First-principles data

| compound | symmetry | system | theory | remark | result |
|---|---|---|---|---|---|
| MgFeIr2 | Fm-3m | neutral Ir-on-Mg antisite, 32-atom cell | r2SCAN | - | electronic density of states near the Fermi level (within about 0.4 eV) 0.413 states/eV per atom; spin polarisation near the Fermi level 30.08 %; total spin moment per cell 35.13 μ_B; maximum atom-resolved spin moment 3.486 μ_B |
| Pt5Pd4 | Immm | - | EAM (force field) | - | Voigt–Reuss–Hill shear modulus 64.08 GPa; aggregate Young's modulus Y (VRH) 178.0 GPa; ν_VRH 0.389; speed of sound (longitudinal, polycrystalline) 4.493 km/s; transverse sound velocity vt of the polycrystalline aggregate 1.914 km/s; θD from elastic constants 262.5 K |
| SrH4N2 | I41/amd | (001) slab, 5.5 Å thin film | optPBE-vdW | - | VBM depth below vacuum 4.01 eV |
| W3Mo2Ni | Amm2 | (010) surface, 8.1 Å film | PBEsol | - | surface energy σ 3.41 J m⁻² |
| LaTeSe2O | P4/nmm | - | BEEF-vdW | doubtful: it includes the strain energy of another functional's geometry | heat of formation -1.61 eV/atom |
| Hf3CP | Cmcm | S substitutional on C (SC), on 1 of 6 sublattice sites | r2SCAN | - | electronic density of states near the Fermi level (within about 0.4 eV) 0.319 states/eV per atom |
| CuGa2AsSe2 | Cmc21 | - | r2SCAN | - | heat of formation -0.44 eV/atom |
| Ti6C3O2 | C2/m | - | r2SCAN | - | a-axis lattice constant 5.264 Å; cell length b 9.108 Å; c-axis lattice parameter 5.248 Å; ρ_calc 4.976 g/cm³; average nearest-neighbor distance ⟨dNN⟩ 2.076 Å; lattice angle β of the conventional cell 109.5 deg |
| Na2MnSiSe4 | P-4 | neutral Mn on the Na site (MnNa) (site 3 of 3), 32-atom supercell, referenced to the pure elements | r2SCAN | - | E_f 2.31 eV |
| ordered AlP0.25As0.25Sb0.5 | P3m1 | (11-20) slab, 8.3 Å thin film | PET-OMAD-S+D3(BJ) (machine-learned potential) | - | surface energy σ 0.82 J m⁻² |
| ordered Mg0.5Zn0.5SiO3 | C2/c | (001) slab, 9.9 Å thin film | r²SCAN+rVV10 | - | surface energy σ 1.51 J m⁻² |
| CoPdNi2 | R3m | (11-20) slab, 6.4 Å thin film | r2SCAN | - | work function Φ 4.46 eV |
| Sc2SbS | Pnma | (001) slab, 13.1 Å thin film | EV93 | - | work function Φ 2.34 eV |
| ordered Mg0.5Cd0.25Hg0.25Te | P3m1 | (11-20) slab, 6.9 Å thin film | HISS | - | VBM depth below vacuum 6.16 eV |
| Ca2Zn3Al | P63/mmc | - | PET-OMat-S (machine-learned potential) | - | heat of formation -0.29 eV/atom |
| CuAlSTe | I212121 | Ge substitutional on Al (GeAl), on 1 of 8 sublattice sites | LDA | doubtful: it includes the strain energy of another functional's geometry | ΔE_sub 1.95 eV |
| Hf4BC3 | Pm-3m | neutral Hf-site vacancy (VHf) (next to 6 C), supercell of 32 atoms | r²SCAN+rVV10 | - | electronic density of states near the Fermi level (within about 0.4 eV) 0.344 states/eV per atom |
| Ca3Pd2Au | P4/mmm | (110) slab, 7.4 Å thin film | HSE12 | - | electronic density of states near the Fermi level (within about 0.2 eV) 0.252 states/eV per atom |
| RhPt2Bi4 | C2/m | (001) slab, 18.2 Å thin film | r2SCAN | - | work function Φ 4.27 eV |
| Ruddlesden-Popper Ba2ZrO4 | I4/mmm | Ag substituting for Zr, 1 in 5 | r²SCAN+rVV10 | - | total spin moment per cell 1 μ_B; maximum atom-resolved spin moment 0.370 μ_B |
| Hg5Se3Te2 | Imm2 | (010) surface, 11.1 Å film | HSE06 | - | CBM depth below vacuum 4.61 eV |
| VNiGe | Pnma | (001) slab, 10.5 Å thin film | PET-OMat-S (machine-learned potential) | - | surface energy σ 2.10 J m⁻² |
| Sr2Pt4NiGa3 | P-4m2 | neutral Ni self-interstitial (Ni_i), supercell of 30 atoms | PBEsol | - | electronic density of states near the Fermi level (within about 0.4 eV) 0.560 states/eV per atom |
| KClF6 | R-3 | Se substitutional on Cl (SeCl), on 1 of 4 sublattice sites | GW (G0W0 from r²SCAN) | - | calculated energy gap between occupied and unoccupied states 3.940 eV |